With r2SCAN molecular dynamics, we obtain for the recoil ejection of SiF3 from the surface of Si(100)-(2×1):H surface (initially one H per dimer atom) with HF added at a coverage of 2.5 nm⁻² (single 4.07 eV recoil event, entire SiF3 fragment knocked perpendicularly away from the surface, initially held by 1 Si–Si bond with its Si atom 0.93 Å lower than the highest atom, lateral cell area 1.18 nm², 0 K) a PE gain (t = 17.8 fs) of 0.55 eV, a PE gain (t = 37.3 fs) of 1.33 eV, a PE gain (t = 59.8 fs) of 2.13 eV, a PE gain (t = 91.3 fs) of 3.00 eV and a PE gain (t = 140.8 fs) of 3.19 eV. With r2SCAN molecular dynamics, we obtain for one impact of a neutral 15 eV He atom on clean W(100) (θ = 0° from the surface normal, impact parameter b = 1.45 Å (W, top layer) and 1.35 Å (W, depth 1.5 Å), T_slab = 0 K, depth = 0 at the topmost host atom, negative above) (remark: one trajectory, not a mean) a PE gain (t = 16.2 fs) of 6.38 eV, a PE gain (t = 19.6 fs) of 7.73 eV, a PE gain (t = 27.5 fs) of 12.84 eV, a PE gain (t = 45.3 fs) of 7.95 eV, a PE gain (t = 85.5 fs) of 10.97 eV and a PE gain (t = 164.5 fs) of 11.61 eV.